Ti4CoZn3 intermetallic in P4/mmm, #123, (110) facet, 8.5 Å film by GGA-PBEsol => density of states within about 0.2 eV of the Fermi level 0.941 states/eV per atom, spin polarisation near the Fermi level 3.54 %, largest spin moment on one atom 0.855 μB
L21 ScCu2Ga(110), 4.3 Å film by GGA-PBEsol => density of states within about 0.2 eV of the Fermi level 0.503 states/eV per atom
W2MoN3 in P-6m2 by r²SCAN+rVV10 => density of states within about 0.2 eV of the Fermi level 0.513 states/eV per atom
TlCuF3 in I4/mcm, (100) surface, 5.9 Å film by r²SCAN+rVV10+SOC (remark: doubtful) => density of states within about 0.2 eV of the Fermi level 0.237 states/eV per atom
GdCd3 intermetallic in P63/mmc, #194 by PBEsol+SOC => density of states within about 0.2 eV of the Fermi level 0.776 states/eV per atom, largest spin moment on one atom 6.800 μB, largest orbital moment on one atom, in size 0.095 μB
MgWRh2 intermetallic in P4/mmm, #123 by r²SCAN+SOC => density of states within about 0.2 eV of the Fermi level 0.567 states/eV per atom, mean Fermi velocity 5.764 10⁵ m/s
CoCuIn3 intermetallic in P3m1, #156, (11-20) facet, 8.8 Å film by GGA-PBEsol => density of states within about 0.2 eV of the Fermi level 0.557 states/eV per atom
Ta2WMo in P4/mmm, (110) surface, 6.8 Å film by BEEF-vdW => density of states within about 0.2 eV of the Fermi level 1.049 states/eV per atom
PtAg2Cu3 intermetallic in Pmmm, #47, (110) facet, 8.8 Å film by GGA-PBEsol => density of states within about 0.2 eV of the Fermi level 0.385 states/eV per atom
barium silver antimonide (BaAg4Sb2) in P42/mnm, #136, (100) facet, 12.7 Å film by r²SCAN => density of states within about 0.2 eV of the Fermi level 0.269 states/eV per atom
ScPdGa intermetallic, (001)-oriented film, about 8 Å thick by HSE06 => density of states within about 0.2 eV of the Fermi level 0.525 states/eV per atom
Ir8Pt intermetallic in I4/mmm, #139, (100) facet, 4.1 Å film by r²SCAN => density of states within about 0.2 eV of the Fermi level 1.626 states/eV per atom
MgZnIn intermetallic in P-6m2, #187, (11-20) facet, 9.3 Å film by LDA (remark: doubtful) => density of states within about 0.2 eV of the Fermi level 0.470 states/eV per atom
PdV2Te6 in C2/m by HSE06+D3(BJ) => density of states within about 0.2 eV of the Fermi level 0.324 states/eV per atom, spin polarisation near the Fermi level 16.47 %, largest spin moment on one atom 2.063 μB
HfTiTe4 in P2/m, sheet, 3 layers by HSE06+D3(BJ) => density of states within about 0.2 eV of the Fermi level 0.184 states/eV per atom
tantalum niobium carbide (TaNb2C2) in R-3m, #166, (11-20) facet, 6.3 Å film by r²SCAN => density of states within about 0.2 eV of the Fermi level 0.674 states/eV per atom
ruthenium oxide (RuO2) in C2/m, #12, (110) facet, 9.0 Å film by vdW-DF-C09 => density of states within about 0.2 eV of the Fermi level 0.528 states/eV per atom
vanadium titanium silicide (VTiSi4) in F222, #22, (110) facet, 8.1 Å film by rMS-RPBEl => density of states within about 0.2 eV of the Fermi level 0.590 states/eV per atom
Hf3NbCN2 in I4mm, #107 by r²SCAN+SOC => density of states within about 0.2 eV of the Fermi level 0.355 states/eV per atom
ZrTaRu intermetallic in I4mm, #107, (100) facet, 11.1 Å film by OFR2 => density of states within about 0.2 eV of the Fermi level 0.741 states/eV per atom
CoPtCu2 intermetallic in P4mm, #99, (110) facet, 3.8 Å film by PBEsol+SOC => density of states within about 0.2 eV of the Fermi level 0.996 states/eV per atom, largest spin moment on one atom 1.897 μB, largest orbital moment on one atom, in size 0.084 μB
NiCuAl2 intermetallic in Fm-3m, #225, (110) facet, 10.3 Å film by HISS => density of states within about 0.2 eV of the Fermi level 0.283 states/eV per atom
Rh2Al3 intermetallic in P-3m1, #164, (10-10) facet, 10.8 Å film by r²SCAN+SOC (remark: doubtful) => density of states within about 0.2 eV of the Fermi level 0.451 states/eV per atom
PdNi3GeSi in P3m1 by HSEsol => density of states within about 0.2 eV of the Fermi level 0.364 states/eV per atom
NpIrSn intermetallic in P-62m, #189, (10-10) facet, 12.6 Å film by optPBE-vdW => density of states within about 0.2 eV of the Fermi level 1.860 states/eV per atom, spin polarisation near the Fermi level 72.99 %, largest spin moment on one atom 3.720 μB
Ca2AgCu2 intermetallic in C2/c, #15, (010) facet, 5.6 Å film by LDA (remark: doubtful) => density of states within about 0.2 eV of the Fermi level 0.475 states/eV per atom
Mg2Au3Bi intermetallic in P4/mmm, #123, (101) facet, 15.8 Å film by optB88-vdW => density of states within about 0.2 eV of the Fermi level 0.380 states/eV per atom
NiCu3 intermetallic in P4/mmm, #123, (110) facet, 3.5 Å film by HISS (remark: doubtful) => density of states within about 0.2 eV of the Fermi level 0.251 states/eV per atom
hR24-WB3(10-10), 6.0 Å film by r²SCAN => density of states within about 0.2 eV of the Fermi level 0.343 states/eV per atom
MgLaPd4In2 intermetallic in R-3m, #166, (11-20) facet, 11.3 Å film by LDA => density of states within about 0.2 eV of the Fermi level 0.525 states/eV per atom
palladium telluride (Pd2Te) in I4/mmm, #139, (001) facet, 12.3 Å film by GGA-PBEsol => density of states within about 0.2 eV of the Fermi level 0.526 states/eV per atom
barium iridium rhodium phosphide (BaIrRhP2) in I-4m2, #119, (100) facet, 5.9 Å film by HISS => density of states within about 0.2 eV of the Fermi level 0.276 states/eV per atom